{"compound": "GaPSe4", "space_group": "C2/c", "method": "r2SCAN+rVV10", "average atomic basin volume of gallium from Bader analysis [Å^3]": 14.3, "average atomic basin volume of phosphorus from Bader analysis [Å^3]": 15.2, "average atomic basin volume of selenium from Bader analysis [Å^3]": 34.5}
{"compound": "Pr2Zn3Ge6", "space_group": "Cmcm", "method": "r2SCAN meta-GGA", "average atomic basin volume of praseodymium from Bader analysis [Å^3]": 20.8, "average atomic basin volume of zinc from Bader analysis [Å^3]": 15.3, "average atomic basin volume of germanium from Bader analysis [Å^3]": 22.0}
{"compound": "C12H14N2O10U", "space_group": "P-1", "method": "r2SCAN+rVV10", "average atomic basin volume of nitrogen from Bader analysis [Å^3]": 15.7, "average atomic basin volume of hydrogen from Bader analysis [Å^3]": 3.8, "average atomic basin volume of uranium from Bader analysis [Å^3]": 14.6, "average atomic basin volume of carbon from Bader analysis [Å^3]": 9.3, "average atomic basin volume of oxygen from Bader analysis [Å^3]": 17.2}
{"compound": "NaPaSe2S", "space_group": "Cmcm", "method": "r2SCAN+rVV10", "average atomic basin volume of sodium from Bader analysis [Å^3]": 10.0, "average atomic basin volume of protactinium from Bader analysis [Å^3]": 19.6, "average atomic basin volume of selenium from Bader analysis [Å^3]": 35.1, "average atomic basin volume of sulfur from Bader analysis [Å^3]": 30.8}
{"compound": "LaIrCuZn", "space_group": "R3m", "method": "r2SCAN meta-GGA", "average atomic basin volume of lanthanum from Bader analysis [Å^3]": 22.7, "average atomic basin volume of iridium from Bader analysis [Å^3]": 25.1, "average atomic basin volume of copper from Bader analysis [Å^3]": 16.6, "average atomic basin volume of zinc from Bader analysis [Å^3]": 15.0}
{"compound": "Ca3Ge3Mo2O12", "space_group": "Ia-3d", "method": "r2SCAN+U", "average atomic basin volume of calcium from Bader analysis [Å^3]": 11.5, "average atomic basin volume of germanium from Bader analysis [Å^3]": 7.9, "average atomic basin volume of molybdenum from Bader analysis [Å^3]": 12.4, "average atomic basin volume of oxygen from Bader analysis [Å^3]": 13.7}
{"compound": "Ta4Ru5In", "space_group": "P4/mmm", "method": "r2SCAN meta-GGA", "average atomic basin volume of tantalum from Bader analysis [Å^3]": 13.3, "average atomic basin volume of ruthenium from Bader analysis [Å^3]": 18.0, "average atomic basin volume of indium from Bader analysis [Å^3]": 15.7}
{"compound": "VFe4Al3", "space_group": "P4/mmm", "method": "r2SCAN meta-GGA", "average atomic basin volume of vanadium from Bader analysis [Å^3]": 9.1, "average atomic basin volume of iron from Bader analysis [Å^3]": 16.7, "average atomic basin volume of aluminum from Bader analysis [Å^3]": 6.5}
{"compound": "Hf4ZnSnN2", "space_group": "P-6m2", "method": "r2SCAN meta-GGA", "average atomic basin volume of hafnium from Bader analysis [Å^3]": 14.2, "average atomic basin volume of zinc from Bader analysis [Å^3]": 22.0, "average atomic basin volume of tin from Bader analysis [Å^3]": 25.7, "average atomic basin volume of nitrogen from Bader analysis [Å^3]": 12.0}
{"compound": "Ca3C3S", "space_group": "P1", "method": "r2SCAN meta-GGA", "average atomic basin volume of calcium from Bader analysis [Å^3]": 13.6, "average atomic basin volume of carbon from Bader analysis [Å^3]": 16.9, "average atomic basin volume of sulfur from Bader analysis [Å^3]": 31.3}
{"compound": "VCuAl2", "space_group": "P4/mmm", "method": "r2SCAN meta-GGA", "average atomic basin volume of vanadium from Bader analysis [Å^3]": 13.3, "average atomic basin volume of copper from Bader analysis [Å^3]": 17.5, "average atomic basin volume of aluminum from Bader analysis [Å^3]": 11.8}
{"compound": "NaPuSeS", "space_group": "R3m", "method": "r2SCAN meta-GGA", "average atomic basin volume of sodium from Bader analysis [Å^3]": 9.7, "average atomic basin volume of plutonium from Bader analysis [Å^3]": 21.1, "average atomic basin volume of selenium from Bader analysis [Å^3]": 37.1, "average atomic basin volume of sulfur from Bader analysis [Å^3]": 33.6}
{"compound": "BiCm3O7", "space_group": "Cmcm", "method": "r2SCAN meta-GGA", "average atomic basin volume of bismuth from Bader analysis [Å^3]": 13.1, "Bader basin volume averaged over Cm sites [Å^3]": 17.4, "average atomic basin volume of oxygen from Bader analysis [Å^3]": 14.2}
{"compound": "Y2Co3Ga9", "space_group": "Cmcm", "method": "r2SCAN meta-GGA", "average atomic basin volume of yttrium from Bader analysis [Å^3]": 14.8, "average atomic basin volume of cobalt from Bader analysis [Å^3]": 14.3, "average atomic basin volume of gallium from Bader analysis [Å^3]": 15.9}
{"compound": "Cs2MnNbSe4", "space_group": "Fddd", "method": "r2SCAN+rVV10", "average atomic basin volume of cesium from Bader analysis [Å^3]": 39.4, "average atomic basin volume of manganese from Bader analysis [Å^3]": 14.8, "average atomic basin volume of niobium from Bader analysis [Å^3]": 16.2, "average atomic basin volume of selenium from Bader analysis [Å^3]": 40.6}
{"compound": "Ti6Sn2N", "space_group": "P-3m1", "method": "r2SCAN meta-GGA", "average atomic basin volume of titanium from Bader analysis [Å^3]": 12.9, "average atomic basin volume of tin from Bader analysis [Å^3]": 28.5, "average atomic basin volume of nitrogen from Bader analysis [Å^3]": 11.3}
{"compound": "Y4CS", "space_group": "P2/m", "method": "r2SCAN meta-GGA", "average atomic basin volume of yttrium from Bader analysis [Å^3]": 23.6, "average atomic basin volume of carbon from Bader analysis [Å^3]": 22.0, "average atomic basin volume of sulfur from Bader analysis [Å^3]": 27.7}
{"compound": "Zr3NiO", "space_group": "Cmcm", "method": "r2SCAN meta-GGA", "average atomic basin volume of zirconium from Bader analysis [Å^3]": 16.0, "average atomic basin volume of nickel from Bader analysis [Å^3]": 21.4, "average atomic basin volume of oxygen from Bader analysis [Å^3]": 10.7}
{"compound": "Tb2PtAl6Si4", "space_group": "R-3m", "method": "r2SCAN meta-GGA", "average atomic basin volume of terbium from Bader analysis [Å^3]": 18.0, "average atomic basin volume of platinum from Bader analysis [Å^3]": 39.1, "average atomic basin volume of aluminum from Bader analysis [Å^3]": 7.6, "average atomic basin volume of silicon from Bader analysis [Å^3]": 33.1}
{"compound": "Ba12Rh5Ag", "space_group": "C2/m", "method": "r2SCAN+rVV10", "average atomic basin volume of barium from Bader analysis [Å^3]": 43.0, "average atomic basin volume of rhodium from Bader analysis [Å^3]": 40.7, "average atomic basin volume of silver from Bader analysis [Å^3]": 47.3}
{"compound": "LaIr", "space_group": "Pnma", "method": "r2SCAN meta-GGA", "average atomic basin volume of lanthanum from Bader analysis [Å^3]": 21.4, "average atomic basin volume of iridium from Bader analysis [Å^3]": 26.6}
{"compound": "CuP4N7", "space_group": "Pmn21", "method": "r2SCAN meta-GGA", "average atomic basin volume of copper from Bader analysis [Å^3]": 16.8, "average atomic basin volume of phosphorus from Bader analysis [Å^3]": 3.5, "average atomic basin volume of nitrogen from Bader analysis [Å^3]": 15.4}
{"compound": "PaOTe", "space_group": "P4/nmm", "method": "r2SCAN+rVV10", "average atomic basin volume of protactinium from Bader analysis [Å^3]": 18.9, "average atomic basin volume of oxygen from Bader analysis [Å^3]": 11.2, "average atomic basin volume of tellurium from Bader analysis [Å^3]": 35.2}
{"compound": "ZrRhPdGa", "space_group": "F-43m", "method": "r2SCAN meta-GGA", "average atomic basin volume of zirconium from Bader analysis [Å^3]": 12.6, "average atomic basin volume of rhodium from Bader analysis [Å^3]": 19.4, "average atomic basin volume of palladium from Bader analysis [Å^3]": 18.2, "average atomic basin volume of gallium from Bader analysis [Å^3]": 14.0}